Simulation summary

| formula | system | method | Zr–O(leaving group) Wiberg bond index | WBI of the forming Zr–F bond |
|---|---|---|---|---|
| first transition state encountered when aqueous F⁻ breaks the Zr-O bond of Zr(OH)3-OZr(OH)3 (a cluster representing ZrO2) | 3 further explicit waters, etchant at 1 mol/L, a path on which the metal first binds the new group; at this point: Zr-F forms | ωB97M-V/SMD//B3LYP-D4 | 0.43 | 0.09 |